Task: estimate the DFT-r2SCAN result for trigonal Ga$_{2}$Sc$_{3}$Zn (P-3m1, #164).
Answer: formation energy per atom -0.59 eV per atom

Task: estimate the DFT-r2SCAN result for hexagonal AlGaMg$_{14}$ (P-6m2, #187).
Answer: formation energy per atom -0.01 eV per atom

Task: estimate the DFT-r2SCAN result for hcp ruthenium.
Answer: formation energy per atom 0.00 eV per atom

Q: What does r²SCAN+U give for Mg3NiO4 (Pm-3m)?
A: The formation energy per atom is -2.61 eV per atom.

Q: What does DFT-r2SCAN give for monoclinic Co$_{4}$Sc$_{5}$Zr (Cm, #8)?
A: The formation energy per atom is -0.15 eV per atom.

Q: What does DFT-r2SCAN give for rhombohedral Co$_{3}$Sn$_{2}$Ti$_{2}$ (R3m, #160)?
A: The formation energy per atom is -0.35 eV per atom.

Q: What does DFT-r2SCAN give for Sr3(BO3)2 (R-3c)?
A: The formation energy per atom is -3.10 eV per atom.

Task: estimate the DFT-r2SCAN result for orthorhombic Ca$_{2}$O$_{3}$Sr (Immm, #71).
Answer: formation energy per atom -3.11 eV per atom

Q: What does r²SCAN+U give for triclinic MoO$_{6}$Zr$_{2}$ (P-1, #2)?
A: The formation energy per atom is -3.17 eV per atom.

Q: What does DFT-r2SCAN give for Pb2ScSbO6 (Imm2)?
A: The formation energy per atom is -2.05 eV per atom.

Q: What does DFT-r2SCAN give for orthorhombic InLaSr (Pnma, #62) (no spin)?
A: The formation energy per atom is -0.50 eV per atom.

Task: estimate the DFT-r2SCAN result for Na2SO4 (Pnma).
Answer: formation energy per atom -1.96 eV per atom
Experimentally, Na2SO4 (II) has a formation enthalpy of -330.9 kcal/mol, or -2.0499 eV/atom (298 K).

Q: What does DFT-r2SCAN give for Sr2Ga2O5 (Ima2)?
A: The formation energy per atom is -2.57 eV per atom.

Q: What does r²SCAN+rVV10 give for rhombohedral In$_{3}$S$_{6}$Sc (R3, #146)?
A: The formation energy per atom is -1.10 eV per atom.

Q: What does r²SCAN+rVV10 give for triclinic Ca$_{2}$O$_{10}$Si$_{2}$SnTi (P-1, #2)?
A: The formation energy per atom is -3.09 eV per atom.

Q: What does DFT-r2SCAN give for Ruddlesden–Popper bilayer strontium ruthenate (I4/mmm, #139)?
A: The formation energy per atom is -2.23 eV per atom.

Q: What does DFT-r2SCAN give for trigonal Ti$_{3}$C$_{2}$H (P-3m1, #164)?
A: The formation energy per atom is -0.84 eV per atom.

Task: estimate the r²SCAN+rVV10 result for monoclinic C$_{6}$H$_{14}$N$_{4}$ (C2/c, #15).
Answer: formation energy per atom -0.07 eV per atom

Q: What does DFT-r2SCAN give for orthorhombic AlSi$_{3}$Ti$_{2}$ (Amm2, #38)?
A: The formation energy per atom is -0.55 eV per atom.

Q: What does r²SCAN+rVV10 give for tetragonal CuInMgTe$_{3}$ (I-42d, #122)?
A: The formation energy per atom is -0.55 eV per atom.

Q: What does DFT-r2SCAN give for NbNi15Sb4 (P4/mmm)?
A: The formation energy per atom is -0.12 eV per atom.

Task: estimate the DFT-r2SCAN result for orthorhombic NaNiSn (Pnma, #62).
Answer: formation energy per atom -0.13 eV per atom

Q: What does DFT-r2SCAN give for full-Heusler BiLi$_{2}$Tl?
A: The formation energy per atom is -0.42 eV per atom.

Q: What does DFT-r2SCAN give for tetragonal C$_{2}$SiV$_{5}$ (I4/mcm, #140)?
A: The formation energy per atom is -0.61 eV per atom.

Task: estimate the r²SCAN+rVV10 result for cubic AcInLi$_{2}$ (Fm-3m, #225).
Answer: formation energy per atom -0.33 eV per atom

Q: What does DFT-r2SCAN give for orthorhombic AlHSe$_{2}$ (Pca2$_{1}$, #29)?
A: The formation energy per atom is -0.62 eV per atom.

Task: estimate the r²SCAN+rVV10 result for cubic K$_{3}$TaTe$_{4}$ (I-43m, #217).
Answer: formation energy per atom -0.92 eV per atom

Q: What does DFT-r2SCAN give for trigonal lithium tetrafluoroborate (P3$_{1}$21, #152)?
A: The formation energy per atom is -3.17 eV per atom.
Experiment gives it a formation enthalpy of -1838.4 kJ/mol (298 K).

Task: estimate the DFT-r2SCAN result for tetragonal CsSe$_{2}$Tl (I4/mcm, #140).
Answer: formation energy per atom -0.82 eV per atom

Q: What does DFT-r2SCAN give for monoclinic O$_{7}$Rb$_{6}$Si$_{2}$ (P2$_{1}$/c, #14)?
A: The formation energy per atom is -2.32 eV per atom.

Q: What does DFT-r2SCAN give for rutile SnO2 (P42/mnm)?
A: The formation energy per atom is -1.86 eV per atom.
Measurements on it find a formation enthalpy of -580.7 kJ/mol (tetragonal, 298 K).

Q: What does DFT-r2SCAN give for orthorhombic AuBa (Pnma, #62)?
A: The formation energy per atom is -0.79 eV per atom.